crystal & space group & functional & lowest optical phonon at the zone centre (negative if imaginary) [cm⁻¹] \\
\hline
In5BSb6 & C222 & PET-MAD-S 1.6 (machine-learned potential) & 40.52 \\
rhombohedral Ag$_{3}$TeO$_{3}$F$_{3}$ & R3, #146 & GGA-PBEsol & 43.90 \\
monoclinic Mn-Pt-Pd-Ni compound MnPtPdNi & P2/m, #10 & MACE-MPA-0 (machine-learned potential) & 65.62 \\
monoclinic cadmium mercury zinc sulfide (Cd$_{2}$HgZnS$_{4}$) & Cm, #8 & MACE-MPA-0 (machine-learned potential) & 30.10 \\
C2H6N4Se2 & P21/c & rVV10 & 52.80 \\
RhCuAl2 & P4/mmm & WC & 135.3 \\
CaCoS2O8 & C2/m & MACE-MPA-0 (machine-learned potential) & 43.15 \\
orthorhombic barium scandium sulfide (Ba$_{2}$Sc$_{2}$S$_{5}$) & Ima2, #46 & PET-OMAD-S (machine-learned potential) & 49.65 \\
W4Mn3 & R-3m & SevenNet-0 (machine-learned potential) & 59.12 \\
monoclinic Y-Ru-Zn compound Y$_{3}$Ru$_{2}$Zn$_{4}$ & C2/m, #12 & PET-OMat-S (machine-learned potential) & 27.46 \\
tetragonal W-Co-Pt compound W$_{2}$CoPt$_{9}$ & P4/mmm, #123 & EAM (force field) & 47.29 \\
tetragonal Mo-Pd compound MoPd$_{7}$ & I4/mmm, #139 & PET-MAD-S 1.6 (machine-learned potential) & 99.83 \\
tetragonal thallium bismuth antimonide (Tl$_{4}$Bi$_{3}$Sb) & I4/mmm, #139 & HSE06 & -87.09 \\
tetragonal nickel gold antimonide (NiAuSb$_{4}$) & P4/mmm, #123 & PET-OMat-S (machine-learned potential) & 45.72 \\
monoclinic PtLa$_{4}$PS$_{2}$ & P2/m, #10 & PET-OMat-S (machine-learned potential) & 64.03 \\
orthorhombic Zr-Au-Sn compound ZrAuSn & Pnma, #62 & PET-OMAD-S (machine-learned potential) & 44.12 \\